Simulation summary

dimerized Si0.5Ge0.5(100) (2×1) with one Cl adsorbed on every dimer atom, recoil ejection of SiCl from the surface, outward-normal kick to the whole SiCl group, 2 Si-Si and 1 Si-Ge bonds to the surface, Si 2.10 Å below the highest atom, 1.22 nm² cell, 0 K; DFT-r2SCAN; mean silicon-silicon bond length to the surface before the kick: 2.35 Å; d(Si–Ge) for the bond to the surface before the kick: 2.47 Å; initial Si-Cl bond length within the group: 2.05 Å; total Bader charge of the group before recoil: 0.03 e